{"formula": "zinc-blende Ge0.5Si0.5", "sg": "F-43m", "case": "Pb atom occupying a Si lattice site, ordered model, neutral, 1e20 defects/cm³", "xc": "PBEsol (partly with r2SCAN force constants) + T-matrix and Boltzmann transport", "remark": "the same calculation in r2SCAN missed its lab check; the real, disordered material conducts heat much less well", "lattice thermal conductivity at 200 K [W/(m K)]": 49.7, "lattice thermal conductivity at 400 K [W/(m K)]": 31.1, "lattice thermal conductivity at 600 K [W/(m K)]": 23.3}
{"formula": "c-boron nitride", "case": "As atom occupying a B lattice site, neutral, 1e20 defects/cm³", "xc": "HSE06 (partly with r2SCAN force constants) + T-matrix and Boltzmann transport", "remark": "the same calculation in r2SCAN missed its lab check; from a small supercell, whose images affect the defect strongly", "lattice thermal conductivity at 200 K [W/(m K)]": 450, "lattice thermal conductivity at 400 K [W/(m K)]": 247, "lattice thermal conductivity at 600 K [W/(m K)]": 218}
{"formula": "zinc-blende InP", "sg": "F-43m", "case": "O on P's site, charge -1, no free-carrier scattering, 1e20 defects/cm³", "xc": "PBEsol (partly with r2SCAN force constants) + T-matrix and Boltzmann transport", "remark": "the same calculation in r2SCAN missed its lab check on dopants that give free carriers; the defect's scattering is probably a little low; from a small supercell, whose images affect the defect strongly", "lattice thermal conductivity at 200 K [W/(m K)]": 36.4, "lattice thermal conductivity at 400 K [W/(m K)]": 19.6, "lattice thermal conductivity at 600 K [W/(m K)]": 13.0}
{"formula": "cubic boron monoarsenide", "case": "Mg in an interstitial position, charge +2, no free-carrier scattering, 1e20 defects/cm³", "xc": "HSE06 (partly with r2SCAN force constants) + T-matrix and Boltzmann transport", "remark": "the same calculation in r2SCAN missed its lab check on dopants that give free carriers; from a small supercell, whose images affect the defect strongly", "lattice thermal conductivity at 200 K [W/(m K)]": 266, "lattice thermal conductivity at 400 K [W/(m K)]": 148, "lattice thermal conductivity at 600 K [W/(m K)]": 114}
{"formula": "ZB gallium(III) arsenide", "case": "Hf atom occupying a Ga lattice site, charge +1, no free-carrier scattering, 1e20 defects/cm³", "xc": "HSE06 (partly with r2SCAN force constants) + T-matrix and Boltzmann transport", "remark": "the same calculation in r2SCAN missed its lab check on dopants that give free carriers; the defect's scattering is probably a little low; from a small supercell, whose images affect the defect strongly", "lattice thermal conductivity at 200 K [W/(m K)]": 31.3, "lattice thermal conductivity at 400 K [W/(m K)]": 18.5, "lattice thermal conductivity at 600 K [W/(m K)]": 13.2}
{"formula": "zinc-blende gallium(III) phosphide", "case": "Mg in an interstitial position, charge +2, no free-carrier scattering, 1e20 defects/cm³", "xc": "PBEsol (partly with r2SCAN force constants) + T-matrix and Boltzmann transport", "remark": "the same calculation in r2SCAN missed its lab check on dopants that give free carriers; the defect's scattering is probably a little low", "lattice thermal conductivity at 200 K [W/(m K)]": 79.8, "lattice thermal conductivity at 400 K [W/(m K)]": 40.9, "lattice thermal conductivity at 600 K [W/(m K)]": 27.4}
{"formula": "wurtzite aluminium nitride", "case": "Ba atom occupying an Al lattice site, charge -1, no free-carrier scattering, 1e20 defects/cm³, averaged over directions", "xc": "r2SCAN + T-matrix and Boltzmann transport", "remark": "this method missed its lab check on dopants that give free carriers; the defect's scattering is probably a little low", "lattice thermal conductivity at 200 K [W/(m K)]": 125, "lattice thermal conductivity at 400 K [W/(m K)]": 84.5, "lattice thermal conductivity at 600 K [W/(m K)]": 64.6}
{"formula": "periclase (magnesia)", "case": "Ce atom occupying a Mg lattice site, charge +2, no free-carrier scattering, 1e20 defects/cm³", "xc": "HSE06 (partly with r2SCAN force constants) + T-matrix and Boltzmann transport", "remark": "the same calculation in r2SCAN missed its lab check on dopants that give free carriers; the defect's scattering is probably a little low", "lattice thermal conductivity at 200 K [W/(m K)]": 48.3, "lattice thermal conductivity at 400 K [W/(m K)]": 27.8, "lattice thermal conductivity at 600 K [W/(m K)]": 19.1}
{"formula": "ZnInGaO4 (IGZO)", "sg": "R3m", "case": "Be atom occupying a Ga lattice site, ordered model, charge -1, no free-carrier scattering, 1e20 defects/cm³, averaged over directions", "xc": "r2SCAN + T-matrix and Boltzmann transport", "remark": "this method missed its lab check on dopants that give free carriers; the defect's scattering is probably a little low; the real, disordered material conducts heat much less well", "lattice thermal conductivity at 200 K [W/(m K)]": 34.3, "lattice thermal conductivity at 400 K [W/(m K)]": 15.3, "lattice thermal conductivity at 600 K [W/(m K)]": 9.98}
{"formula": "monoclinic gallia", "case": "C atom occupying an O lattice site, threefold (two tetrahedral Ga neighbors) O site, charge +4, C relaxed off the site, like an interstitial beside a vacancy, no free-carrier scattering, 1e20 defects/cm³, averaged over directions", "xc": "PBEsol (partly with r2SCAN force constants) + T-matrix and Boltzmann transport", "remark": "the same calculation in r2SCAN missed its lab check on dopants that give free carriers; the defect's scattering is probably a little low; rough, as an atom is too loosely held to be harmonic", "lattice thermal conductivity at 200 K [W/(m K)]": 10.6, "lattice thermal conductivity at 400 K [W/(m K)]": 6.80, "lattice thermal conductivity at 600 K [W/(m K)]": 5.18}
{"formula": "m-hafnium dioxide", "case": "H atom occupying an O lattice site, threefold O site, charge +1, no free-carrier scattering, 1e20 defects/cm³, averaged over directions", "xc": "r2SCAN + T-matrix and Boltzmann transport", "remark": "this method missed its lab check on dopants that give free carriers; the defect's scattering is probably a little low; the host's anharmonic force constants fit less well than usual", "lattice thermal conductivity at 200 K [W/(m K)]": 18.9, "lattice thermal conductivity at 400 K [W/(m K)]": 8.98, "lattice thermal conductivity at 600 K [W/(m K)]": 6.09}
{"formula": "4H-carborundum", "sg": "P6_3mc", "case": "Pd atom occupying a Si lattice site, 4H polytype, hexagonal (h) Si site, charge -1, 3 unpaired electrons, no free-carrier scattering, 1e20 defects/cm³, averaged over directions", "xc": "r2SCAN + T-matrix and Boltzmann transport", "remark": "this method missed its lab check on dopants that give free carriers; the defect's scattering is probably a little low; leaves out scattering by the defect's spin or reorientation", "lattice thermal conductivity at 200 K [W/(m K)]": 246, "lattice thermal conductivity at 400 K [W/(m K)]": 125, "lattice thermal conductivity at 600 K [W/(m K)]": 87.7}
{"formula": "β-trisilicon tetranitride", "sg": "P6_3/m", "case": "Au atom occupying a Si lattice site, charge -3, Au relaxed off the site, no free-carrier scattering, 1e20 defects/cm³, averaged over directions", "xc": "r2SCAN + T-matrix and Boltzmann transport", "remark": "this method missed its lab check on dopants that give free carriers; the defect's scattering is probably a little low; this method makes the pure crystal's conductivity far too high", "lattice thermal conductivity at 200 K [W/(m K)]": 45.8, "lattice thermal conductivity at 400 K [W/(m K)]": 35.1, "lattice thermal conductivity at 600 K [W/(m K)]": 28.9}
{"formula": "germanium-I", "case": "N substitutional, charge -1, no free-carrier scattering, 1e20 defects/cm³", "xc": "PBEsol (partly with r2SCAN force constants) + T-matrix and Boltzmann transport", "remark": "the same calculation in r2SCAN missed its lab check on dopants that give free carriers; from a small supercell, whose images affect the defect strongly; the host's gap nearly or wholly closes in this functional; the force constants are rough", "lattice thermal conductivity at 200 K [W/(m K)]": 54.3, "lattice thermal conductivity at 400 K [W/(m K)]": 28.8, "lattice thermal conductivity at 600 K [W/(m K)]": 19.1}
{"formula": "zinc-blende AlAs", "sg": "F-43m", "case": "interstitial H, charge +1, no free-carrier scattering, 1e20 defects/cm³", "xc": "PBEsol (partly with r2SCAN force constants) + T-matrix and Boltzmann transport", "remark": "the same calculation in r2SCAN missed its lab check on dopants that give free carriers; the defect's scattering is probably a little low; rough, as an atom is too loosely held to be harmonic", "lattice thermal conductivity at 200 K [W/(m K)]": 25.0, "lattice thermal conductivity at 400 K [W/(m K)]": 17.4, "lattice thermal conductivity at 600 K [W/(m K)]": 12.9}
{"formula": "sapphire (aluminium oxide)", "case": "vacant Al lattice site, charge -3, no free-carrier scattering, 1e20 defects/cm³, averaged over directions", "xc": "PBEsol (partly with r2SCAN force constants) + T-matrix and Boltzmann transport", "remark": "the same calculation in r2SCAN missed its lab check on dopants that give free carriers; the defect's scattering is probably a little low; the change in the bonds probably reaches beyond the atoms calculated; a lower structure may have been missed; this charge state may not be the stable one", "lattice thermal conductivity at 200 K [W/(m K)]": 46.1, "lattice thermal conductivity at 400 K [W/(m K)]": 20.5, "lattice thermal conductivity at 600 K [W/(m K)]": 13.9}
{"formula": "c-elemental silicon", "case": "N in an interstitial position, neutral, 1 unpaired electron, 1e20 defects/cm³", "xc": "PBEsol (partly with r2SCAN force constants) + T-matrix and Boltzmann transport", "remark": "the same calculation in r2SCAN missed its lab check; leaves out scattering by the defect's spin or reorientation; from a small supercell, whose images affect the defect strongly", "lattice thermal conductivity at 200 K [W/(m K)]": 115, "lattice thermal conductivity at 400 K [W/(m K)]": 56.5, "lattice thermal conductivity at 600 K [W/(m K)]": 38.5}
{"formula": "diamond (carbon)", "case": "La substitutional, charge -1, no free-carrier scattering, 1e20 defects/cm³", "xc": "r2SCAN + T-matrix and Boltzmann transport", "remark": "this method missed its lab check on dopants that give free carriers", "lattice thermal conductivity at 200 K [W/(m K)]": 455, "lattice thermal conductivity at 400 K [W/(m K)]": 359, "lattice thermal conductivity at 600 K [W/(m K)]": 334}
{"formula": "cubic indium sesquioxide", "case": "Pd atom occupying an In lattice site, S6-symmetric In site, charge +1, no free-carrier scattering, 1e20 defects/cm³", "xc": "PBEsol (partly with r2SCAN force constants) + T-matrix and Boltzmann transport", "remark": "the same calculation in r2SCAN missed its lab check on dopants that give free carriers; the defect's scattering is probably a little low", "lattice thermal conductivity at 200 K [W/(m K)]": 20.2, "lattice thermal conductivity at 400 K [W/(m K)]": 8.86, "lattice thermal conductivity at 600 K [W/(m K)]": 5.93}
{"formula": "cubic indium(III) arsenide", "sg": "F-43m", "case": "Ga atom occupying an In lattice site, neutral, 1e20 defects/cm³", "xc": "PBEsol (partly with r2SCAN force constants) + T-matrix and Boltzmann transport", "remark": "the same calculation in r2SCAN missed its lab check; the host's gap nearly or wholly closes in this functional", "lattice thermal conductivity at 200 K [W/(m K)]": 26.5, "lattice thermal conductivity at 400 K [W/(m K)]": 12.2, "lattice thermal conductivity at 600 K [W/(m K)]": 7.53}
{"formula": "wurtzite zinc(II) oxide", "case": "P atom occupying an O lattice site, neutral, 1 unpaired electron, 1e20 defects/cm³, averaged over directions", "xc": "r2SCAN + T-matrix and Boltzmann transport", "remark": "this method missed its lab check; leaves out scattering by the defect's spin or reorientation; the change in the bonds probably reaches beyond the atoms calculated", "lattice thermal conductivity at 200 K [W/(m K)]": 40.1, "lattice thermal conductivity at 400 K [W/(m K)]": 22.1, "lattice thermal conductivity at 600 K [W/(m K)]": 14.9}
{"formula": "tetragonal germanium oxide", "case": "In atom occupying a Ge lattice site, charge -1, no free-carrier scattering, 1e20 defects/cm³, averaged over directions", "xc": "r2SCAN + T-matrix and Boltzmann transport", "remark": "this method missed its lab check on dopants that give free carriers; the defect's scattering is probably a little low", "lattice thermal conductivity at 200 K [W/(m K)]": 65.9, "lattice thermal conductivity at 400 K [W/(m K)]": 30.8, "lattice thermal conductivity at 600 K [W/(m K)]": 20.3}
{"formula": "zinc-blende BP", "sg": "F-43m", "case": "In on B's site, neutral, 1e20 defects/cm³", "xc": "HSE06 (partly with r2SCAN force constants) + T-matrix and Boltzmann transport", "remark": "the same calculation in r2SCAN missed its lab check; from a small supercell, whose images affect the defect strongly", "lattice thermal conductivity at 200 K [W/(m K)]": 206, "lattice thermal conductivity at 400 K [W/(m K)]": 118, "lattice thermal conductivity at 600 K [W/(m K)]": 89.7}
{"formula": "wurtzite gallium(III) nitride", "sg": "P6_3mc", "case": "Mo atom occupying a Ga lattice site, charge +3, no free-carrier scattering, 1e20 defects/cm³, averaged over directions", "xc": "PBEsol (partly with r2SCAN force constants) + T-matrix and Boltzmann transport", "remark": "the same calculation in r2SCAN missed its lab check on dopants that give free carriers; the defect's scattering is probably a little low; from a small supercell, whose images affect the defect strongly", "lattice thermal conductivity at 200 K [W/(m K)]": 181, "lattice thermal conductivity at 400 K [W/(m K)]": 87.7, "lattice thermal conductivity at 600 K [W/(m K)]": 60.3}